[r2SCAN molecular dynamics] HBr-dosed clean amorphous InGaZnO4, 0.9 HBr/nm², recoil ejection of Br from the surface, kick along the outward normal to the Br atom, which has 2 Br-Zn bonds to the surface and is outermost, 1.16 nm² cell at 0 K, one trajectory after a recoil of 4.507 eV (remark: the fragment may still share charge with the slab where its flight was stopped; a learned potential made the glass): normal component of the Br kinetic energy after 16.3 fs = 3.90 eV, normal component of the Br kinetic energy after 34.3 fs = 2.91 eV, normal component of the Br kinetic energy after 53.8 fs = 2.09 eV, normal component of the Br kinetic energy after 77.8 fs = 1.44 eV, normal component of the Br kinetic energy after 107.8 fs = 1.04 eV
[r2SCAN molecular dynamics] initially clean Cu(110) surface with Br at a coverage of 11.2 × 10¹⁴ cm⁻², recoil ejection of Br from the surface, kick along the outward normal to the Br atom, which has 2 Br-Cu bonds to the surface and is outermost, 0.72 nm² cell at 0 K, one trajectory after a recoil of 4.446 eV: normal component of the Br kinetic energy after 16.46 fs = 3.91 eV, normal component of the Br kinetic energy after 35.04 fs = 2.90 eV, normal component of the Br kinetic energy after 56.96 fs = 1.96 eV, normal component of the Br kinetic energy after 78.82 fs = 1.34 eV, normal component of the Br kinetic energy after 110.67 fs = 0.84 eV, normal component of the Br kinetic energy after 152.52 fs = 0.54 eV